{"compound": "CuAgS4", "space_group": "No. 13", "method": "r2SCAN meta-GGA", "Pugh's ductility index (B/G)": 2.35, "longitudinal wave speed c_L [km s⁻¹]": 4.06, "shear-wave speed c_s [km s⁻¹]": 2.12, "mean acoustic wave velocity [km s⁻¹]": 2.37, "Debye temperature T_D [K]": 262, "minimum lattice thermal conductivity κ_min [W/m·K]": 0.64}
{"compound": "C14H14AgN5O2", "space_group": "P2/c", "method": "r²SCAN+rVV10", "principal EFG component V_zz at the Ag site [×10²¹ V/m²]": 18.1, "quadrupole asymmetry parameter for silver": 0.82, "principal EFG component V_zz at the O site [×10²¹ V/m²]": -18.3, "quadrupole asymmetry parameter for oxygen": 0.61, "magnitude of e²qQ/h at the O site [MHz]": 11.3, "highest nuclear quadrupole resonance frequency of oxygen [MHz]": 3.20}
{"compound": "PbCdB2O6", "space_group": "No. 148", "method": "r2SCAN meta-GGA", "effective mass of conduction electrons within the a–b plane [m0]": 0.44, "electron effective mass m_e* along the c direction [m0]": 1.1}
{"compound": "Au3PdCa4", "space_group": "No. 25", "method": "r2SCAN meta-GGA", "V/N [A^3/atom]": 24.8}
{"compound": "AlY3", "space_group": "No. 71", "method": "r2SCAN meta-GGA", "average atomic basin volume of yttrium from Bader analysis [Å3]": 23.1, "average atomic basin volume of aluminum from Bader analysis [Å3]": 39.2}
{"compound": "CuAgCs2Cl4", "space_group": "No. 70", "method": "r²SCAN+rVV10", "V/N [A^3/atom]": 29.8}
{"compound": "Cs3PuO4(OH)2·H2O", "space_group": "P21/c", "method": "r2SCAN meta-GGA", "μ_0M_s [T]": 0.047}
{"compound": "Mn3MoSc2", "space_group": "No. 12", "method": "r²SCAN + SOC", "anisotropy constant K [MJ/m³]": 1.00, "magnetocrystalline anisotropy (MCA) [meV per magnetic atom]": 0.21}